{"compound": "AgH2KO2", "space_group": "C2/m, no. 12", "method": "hybrid DFT (HSE06)", "formation energy [eV/atom]": -1.0}
{"compound": "Cr5LiSe8", "space_group": "C2/m, no. 12", "method": "DFT (r2SCAN)", "formation energy [eV/atom]": -0.9}
{"compound": "AgBaGdTe3", "space_group": "Cmcm, no. 63", "method": "DFT (r2SCAN)", "formation energy [eV/atom]": -1.5}
{"compound": "Co4HfMg", "space_group": "F-43m, no. 216", "method": "DFT-PBE", "formation energy [eV/atom]": -0.2}
{"compound": "Cl4HgNaRb", "space_group": "P21, no. 4", "method": "r²SCAN+rVV10", "formation energy [eV/atom]": -1.6}
{"compound": "ScPtAl", "space_group": "Pnma", "method": "DFT-PBEsol", "formation energy [eV/atom]": -1.1}
{"compound": "FeMg2O6W", "space_group": "R32, no. 155", "method": "r²SCAN+U", "formation energy [eV/atom]": -2.3}
{"compound": "UTc2C2", "space_group": "P-3m1", "method": "DFT (r2SCAN)", "formation energy [eV/atom]": -0.1}
{"compound": "K2CoF6", "space_group": "Fm-3m", "method": "r²SCAN+U", "formation energy [eV/atom]": -2.4}
{"compound": "RbSe2Y", "space_group": "R-3m, no. 166", "method": "r²SCAN+rVV10", "formation energy [eV/atom]": -2.0}
{"compound": "Bi2HgTe3", "space_group": "P-3m1", "method": "r²SCAN+rVV10", "formation energy [eV/atom]": -0.2}
{"compound": "Rb2CuFeCl6", "space_group": "R-3m", "method": "r²SCAN+rVV10", "formation energy [eV/atom]": -1.6}
{"compound": "Cl6HgNiRb2", "space_group": "C2/m, no. 12", "method": "r²SCAN+rVV10", "formation energy [eV/atom]": -1.5}
{"compound": "Cs2H6RhTl", "space_group": "Fm-3m, no. 225", "method": "DFT (r2SCAN)", "formation energy [eV/atom]": -0.2}
{"compound": "FeO5Sr4", "space_group": "Pmmm, no. 47", "method": "r²SCAN+U", "formation energy [eV/atom]": -2.7}
{"compound": "LaO5ScSi", "space_group": "C2/c, no. 15", "method": "DFT-PBE", "formation energy [eV/atom]": -3.3}